First-principles data

Within B2GP-PLYP-D3(BJ)//ωB97X-D3(BJ), the gas-phase dissociative electron attachment e⁻ + CrO2HEt → CrO2Et + H⁻ (remark: not checked against measurements; the double hybrid and the other functionals disagree; spin-contaminated) is found to have a 0 K thermochemical limit for the reaction of 2.95 eV.